Calculated properties

According to LAK on r2SCAN geometries, an In atom (bonded to 6 O; 3.74 Å from the defect) at interstitial H (charge -1; as H on metal; nearest metals Zn at 1.6 Å, In at 1.9 Å, Ga at 2.5 Å, Ga at 3.0 Å and Ga at 3.4 Å) in amorphous indium gallium zinc oxide with an atomic ratio of In:Ga:Zn = 1:1:2 (remark: such values missed their lab check, which had only other elements; a learned potential made the glass; usually not the lowest form at this charge; includes a lasting rearrangement of the glass) has a quadrupole coupling constant C_Q of ¹¹⁵In of 135 MHz.

According to DFT (r2SCAN), an In atom (with a share of the trapped electrons; neighbours O at 2.18, 2.18, 2.18 and 2.21 Å; nearest metal In at 2.82 Å; 1.88 Å from the defect) at an O vacancy with one H 2.6 Å away (charge -1; as H on metal; the missing O was bonded to 2 In and 1 Ga; the metals nearest to the vacant site are In at 1.4 Å, In at 1.9 Å, Ga at 2.2 Å, In at 3.4 Å and In at 3.4 Å) in amorphous indium-gallium oxide (2:1 In:Ga) (remark: such values missed their lab check, which had only other elements; a learned potential made the glass; metals trap two of the electrons, and in HSE06 such forms are almost never as stable as charge +1) has a quadrupole coupling constant C_Q of ¹¹⁵In of 281 MHz and an EFG tensor asymmetry of 0.73.

At the r2SCAN with semicore states level, an In atom (bonded to 4 O at 2.02 to 2.13 Å) in amorphous indium-zinc oxide (1:3 In:Zn) (pristine, quenched model 6) (remark: such values missed their lab check, which had only other elements; a learned potential made the glass) shows a quadrupole coupling constant C_Q of ¹¹⁵In of 323 MHz.

At the DFT (r2SCAN) level, an In atom (bonded to 6 O; 3.60 Å from the defect) at interstitial H (charge +1; as a hydroxyl; nearest metals In at 2.4 Å, In at 2.4 Å, In at 2.5 Å, In at 2.7 Å and In at 3.5 Å) in a-In₂O₃ (remark: such values missed their lab check, which had only other elements; a learned potential made the glass; the structure isn't a minimum in HSE06) shows a quadrupole coupling constant C_Q of ¹¹⁵In of 176 MHz and an EFG tensor asymmetry of 0.26.